DFT results

[HSE06] AuCsSe [Cmcm]: heat of formation = -0.87 eV per atom
[RPA@r²SCAN] VNbC2 [P4/mmm], 1/1 SL: heat of formation = -0.51 eV per atom
[PBEsol] ZrMoMgC [P63mc]: heat of formation = -0.26 eV per atom
[PBEsol] Ni2IrCoV2Si6 [Pm], 1/1 SL: heat of formation = -0.50 eV per atom
[r²SCAN] ordered GeAs0.5P0.5 [Aem2], 2/2 SL: heat of formation = 0.09 eV per atom
[PET-OMat-S (machine-learned potential)] InTlCu2Se4 [P222_1], 2/2 SL: heat of formation = -0.33 eV per atom
[PET-OMat-S (machine-learned potential)] PbSnCo2Mn2Zr2 [P-4m2], 1/1 SL (remark: not the ground state): heat of formation = -0.06 eV per atom
[PBEsol] Sc4CuAuZnAl [P3m1], 3 + 3 superlattice: heat of formation = -0.47 eV per atom